orthorhombic BNH2 [Amm2] by HSE06+D3 => calculated band gap 4.7 eV
CsAgCl2 [Cmcm] by r²SCAN => density 4.30 g/cm³, energy above competing phases -4 meV/atom, cohesive energy 3.01 eV/atom